DFT results

Task: estimate the PBEsol+DMFT result for rhombohedral Pt3CoSe8 [R-3m, No. 166].
Answer: maximum long-time d-shell magnetic moment in the paramagnetic phase 0.073 μB and maximum short-time (τ = 0) d-shell moment 1.322 μB

Task: estimate the r2SCAN result for VMoSn3Te10 [Cm].
Answer: D(E) averaged from about 0.4 eV below to about 0.4 eV above EF 0.561 states/eV per atom, spin polarisation in the vicinity of the Fermi level 22.84 % and largest on-site spin moment 1.843 μB

Q: What does PBEsol+SOC give for monoclinic NiC2N2SeS [Cm, No. 8] (remark: doubtful: it includes the strain energy of another functional's geometry)?
A: The E_mix (ref. NiC2N2S2 and NiC2N2Se2, both C2/m) is 2.214 meV/atom.

Q: What does vdW-DF2 give for a (100)-oriented surface of tetragonal ZnCdMg2O4 [I-42m, No. 121] (film thickness 11.8 Å)?
A: The IP is 6.57 eV.

Q: What does LDA give for a (001)-oriented surface of orthorhombic CrGe2 [Pnma, No. 62] (film thickness 12.3 Å)?
A: The work function Φ is 3.66 eV.

Q: What does r2SCAN give for the Te(As) defect in rhombohedral Cs4AsI [R-3m, No. 166] (1-in-4 replacement)?
A: The unit-cell edge length a is 6.400 Å, the unit-cell parameter c is 30.88 Å, the average of the 8 shortest interatomic distances from the doping site is 3.863 Å and the change in average atomic volume is 3.193 %.

Task: estimate the r²SCAN+D4 result for hexagonal AlMg3B8 [P6/mmm, No. 191].
Answer: D(E) averaged from about 0.4 eV below to about 0.4 eV above EF 0.174 states/eV per atom

Task: estimate the PBEsol result for rhombohedral Nb3TiCN3 [R3m, No. 160].
Answer: bulk modulus B0 308 GPa